## GaIrRhY2 in #44
DFT-r2SCAN results
interband ε2 averaged over 800–2500 nm: 32

## ScPt9Ga2 in P4/mmm
DFT-r2SCAN results
interband ε2 averaged over 800–2500 nm: 32

## ordered Hf0.5Zr0.5Al in #38
DFT-r2SCAN results
interband ε2 averaged over 800–2500 nm: 21

## Cu3AsSe4 in #121
DFT-r2SCAN results
interband ε2 averaged over 800–2500 nm: 14

## GaZn2Ta in #123
DFT-r2SCAN results
interband ε2 averaged over 800–2500 nm: 12

## Zn4Au3 in #71
DFT-r2SCAN results
interband ε2 averaged over 800–2500 nm: 41

## Ni8Ir in I4/mmm
DFT-r2SCAN results
interband ε2 averaged over 800–2500 nm: 55

## Ru3La2 in #64
DFT-r2SCAN results
interband ε2 averaged over 800–2500 nm: 44

## Y4MgAl3 in P4/mmm
DFT-r2SCAN results
interband ε2 averaged over 800–2500 nm: 18

## Ti2Nb2C3 in C2/m
DFT-r2SCAN results
interband ε2 averaged over 800–2500 nm: 32

## Cu2AsSeS2 in #36
DFT-r2SCAN results
interband ε2 averaged over 800–2500 nm: 8.3

## Ni4ZrHf2Ge4 in #71
DFT-r2SCAN results
interband ε2 averaged over 800–2500 nm: 31

## Al5Cu5Y2 in #47
DFT-r2SCAN results
interband ε2 averaged over 800–2500 nm: 19

## Sc3NbSn2C2 in P3m1
DFT-r2SCAN results
interband ε2 averaged over 800–2500 nm: 25

## GaZr3CN in #164
DFT-r2SCAN results
interband ε2 averaged over 800–2500 nm: 35

## InAgTi4 in #65
DFT-r2SCAN results
interband ε2 averaged over 800–2500 nm: 41

## NbYSi in #139
DFT-r2SCAN results
interband ε2 averaged over 800–2500 nm: 33

## RhNiMg2Sb2 in #72
DFT-r2SCAN results
interband ε2 averaged over 800–2500 nm: 22

## Ru3V2Nb in #123
DFT-r2SCAN results
interband ε2 averaged over 800–2500 nm: 51

## BiPtTe in P3m1
r²SCAN+rVV10 results
interband ε2 averaged over 800–2500 nm: 25

## SrZn2Si2 in P4/nmm
DFT-r2SCAN results
interband ε2 averaged over 800–2500 nm: 16

## In3RuSc3Ge2 in #189
DFT-r2SCAN results
interband ε2 averaged over 800–2500 nm: 19

## TbMo6S8 in R-3
DFT-r2SCAN results
interband ε2 averaged over 800–2500 nm: 3.0

## ordered Ag3In0.5Ga0.5 in #123
DFT-r2SCAN results
interband ε2 averaged over 800–2500 nm: 25